Calculated properties

Q: What does DD-RSH-CAM give for an erbium-on-carbon substitution in 4H-carborundum (Wyckoff 2a site, 4-fold coordinated by Si, mean neighbour distance 1.89 Å)?
A: The nearest-neighbour Er–C distance, charge state +5 is 2.47 Å, the Er dopant offset from the lattice site at q = +5 is 1.02 Å, the nearest-neighbour Er–C distance, charge state +4 is 2.46 Å, the Er dopant offset from the lattice site at q = +4 is 1.02 Å, the nearest-neighbour Er–Si distance, charge state +3 is 2.35 Å and the Er dopant offset from the lattice site at q = +3 is 1.02 Å.